DFT results

Task: estimate the r2SCAN result for LaTlInYSe4 [P2/m].
Answer: density ρ 5.885 g/cm3, ⟨d$_{NN}$⟩ 3.014 angstrom, a 7.411 angstrom, cell parameter along the b axis 4.271 angstrom, lattice parameter c 8.073 angstrom and β angle of the conventional unit cell 107.7 degrees

Q: What does r2SCAN give for Al$_2$Fe$_6$PN [C2/m]?
A: The density ρ is 6.044 g/cm3, the ⟨d$_{NN}$⟩ is 2.144 angstrom, the a is 10.35 angstrom, the cell parameter along the b axis is 2.824 angstrom, the lattice parameter c is 8.424 angstrom and the β angle of the conventional unit cell is 104.3 degrees.

Q: What does r2SCAN give for GaAu$_2$Zn [P6$_3$/mmc]?
A: The density ρ is 12.60 g/cm3, the ⟨d$_{NN}$⟩ is 2.675 angstrom, the a is 4.320 angstrom, the lattice parameter c is 8.629 angstrom and the mean Zn-site bond distance (CN = 8) is 2.868 angstrom.

Task: estimate the r2SCAN result for SnHgAu$_2$S$_2$Te$_2$ [Fmm2].
Answer: density ρ 7.500 g/cm3, ⟨d$_{NN}$⟩ 2.565 angstrom, a 8.518 angstrom, cell parameter along the b axis 8.836 angstrom, lattice parameter c 12.15 angstrom and mean Au-site bond distance (CN = 4) 2.631 angstrom